Simulation summary

ScMnPb (P6_3/mmc, #194)
functional: r2SCAN+rVV10
formation enthalpy: -0.28 eV/atom

BaAgBi (P-6m2, #187)
functional: DFT (PBEsol)
elastic stiffness constant C13: 14.89 GPa
elastic stiffness constant C33: 57.86 GPa
elastic stiffness constant C44: 17.09 GPa
ν (Hill average): 0.265
longitudinal wave speed c_L in a polycrystal: 3.009 km/s
transverse acoustic velocity v_T in polycrystalline form: 1.701 km/s

Y3SbTe2 (Immm, #71)
functional: BEEF-vdW
remark: doubtful: it includes the strain energy of another functional's geometry
formation enthalpy: -1.26 eV/atom

CaAg2Sn (P4/mmm, #123)
functional: r2SCAN+SOC
remark: doubtful
Fermi velocity averaged over the Fermi surface: 8.749 10⁵ m/s

ScHfAl (P4/nmm)
functional: hybrid DFT (HSE06)
theoretical VBM–CBM gap: 0.00 eV

ZrNb4VN6 (R3, #146)
functional: r2SCAN+SOC
formation enthalpy: -1.37 eV/atom

SrCu2SiS4 (I-42m, #121)
functional: DFT (r2SCAN)
remark: doubtful
electron band mass: 0.51 m_e

V2Co3 (I4/mmm, #139), external pressure of 4 GPa
functional: SevenNet-l3i5 (machine-learned potential)
atomic volume: 11.2 Å^3/atom

Al6P2AsSb3 (P3m1)
functional: vdW-DF-cx
remark: doubtful: it includes the strain energy of another functional's geometry
formation enthalpy: -0.27 eV/atom

Sc3PS2 (Immm, #71)
functional: DFT (PBEsol)
atomic volume: 17.4 Å^3/atom

AuCoTe2 (P6_3/mmc, #194)
functional: r2SCAN+rVV10
remark: doubtful
D(E) averaged from about 0.2 eV below to about 0.2 eV above E_F: 0.406 states/eV per atom

ordered YCuSnSe2.5S0.5 (P1, #1)
functional: BEEF-vdW
remark: doubtful: this method may have relaxed the cell to another structure than the given one
m_h* (harmonic average over directions): 1.398 m_e